Formula	Symmetry	Functional	Unscreened plasma energy of free electrons [eV]	Least unscreened plasma energy over polarisations [eV]	Lowest plasmon [eV]	Sunlight absorbed by an opaque piece [%]	Daylight through a 10 nm film [%]	Width of hyperbolic range [eV]
V2Mo2Al3	R-3m	r²SCAN	3.28	2.67	19.79	40	16	0.00